[r2SCAN] tetragonal LaIn2Sn (P4/mmm): G-modulus = 26.5 GPa, modulus of elasticity in tension = 68.7 GPa, Poisson's ratio σ = 0.30, calculated density = 7.41 g/cm^3, bulk modulus (K) = 56.3 GPa, universal anisotropy index A^U = 0.10
[r2SCAN] GdNi4As2 (P42/mnm): modulus of the nickel nuclear quadrupole coupling e²Qq/h = 7.07 MHz, maximum nickel nuclear quadrupole resonance (NQR) frequency = 3.54 MHz, electric field gradient Vzz at As = 7.41 ×10²¹ V/m², As-site field-gradient asymmetry parameter = 0.82, modulus of the arsenic nuclear quadrupole coupling e²Qq/h = 55.7 MHz, maximum arsenic nuclear quadrupole resonance (NQR) frequency = 30.8 MHz